Simulation summary

- Ga3Sc6O2 in I4/mmm, No. 139: r²SCAN+rVV10 compression modulus 96 GPa
- Sc3SbTe2 in R-3m, No. 166: r2SCAN compression modulus 68 GPa